Computed values

defect complex of Al_Ga and F near the interface of amorphous Al2O3 on amorphous InGaZnO4, a-InGaZnO4 side of interface 1, d = 6.3 Å | HISS (remark: one site in one model; not checked against measurements) | energy gain on capture of a free F atom (positive if bound) without change of the charge state 0: 1.33 eV | fluorine binding energy (positive when bound, relative to the free atom) for EF at the top of the valence band of amorphous InGaZnO4: 1.33 eV | F binding energy with EF at midgap of a-InGaZnO4 (free-atom reference, positive = bound): 1.98 eV | F binding energy with EF at the conduction band edge of a-InGaZnO4 (free-atom reference, positive = bound): 3.76 eV
O vacancy with added F near the interface of SiO2 on the polar faces of 4H-SiC, 0.9 Å into a-SiO2 from interface 1, SiO2/4H-SiC(0001) (Si face) | HSE06 (remark: one site in one model; not checked against measurements) | energy gain on capture of a free F atom (positive if bound) without change of the charge state +1: 6.94 eV | energy gain on capture of a free F atom (positive if bound) without change of the charge state 0: 3.92 eV | Eb(F) (free-atom reference, EF = EV of 4H-SiC, positive if bound): 6.00 eV | F binding energy Eb (free-atom reference, positive if bound, EF at 4H-SiC midgap): 5.13 eV
V_O–F complex near the a-SiO2/a-InGaZnO4 interface, a-InGaZnO4 side of interface 1, d = 0.8 Å | HISS (remark: one site in one model; a lower structure may be missing; not checked against measurements) | fluorine binding energy (positive when bound, relative to the free atom) for EF at the top of the valence band of amorphous InGaZnO4: 2.53 eV | F binding energy with EF at midgap of a-InGaZnO4 (free-atom reference, positive = bound): 4.31 eV | F binding energy with EF at the conduction band edge of a-InGaZnO4 (free-atom reference, positive = bound): 6.09 eV
Si dangling bond (backed by three O) with added F near the interface of SiO2 on Si(001) (model 3), a-SiO2 side of interface 2, d = 3.6 Å | r2SCAN (remark: one site in one model; the site was built around H, so may be tight; a lower structure may be missing; not checked against measurements) | energy gain on capture of a free F atom (positive if bound) without change of the charge state 0: 7.04 eV | binding energy relative to an isolated F atom with the Fermi level at the Si valence band maximum (positive = bound): 7.04 eV | F detachment energy to a free atom (electron chemical potential at Si midgap, positive if bound): 7.04 eV | binding energy relative to an isolated F atom with the Fermi level at the Si conduction band minimum (positive = bound): 7.04 eV